| Crystal | Case | Theory | Ga(central)–Sb(leaving) Wiberg index | IAO-derived charge of the gallium center [e] | Intrinsic atomic orbital (IAO) charge of the departing antimony [e] | Bond order (Wiberg) of the nascent Ga–O bond |
|---|---|---|---|---|---|---|
| first transition structure for solution-phase (water) oxidation of the Ga–Sb linkage of Ga(OH)2(H2O)–SbH2, a cluster model of GaSb, by H2O2 | 3 further explicit waters, etchant at 1 mol/L, multistep oxidation; at this point: Ga-O forms, Ga-O breaks and 3 H transfers | ωB97M-V/SMD//B3LYP-D4 | 0.94 | 0.93 | 0.09 | 0.43 |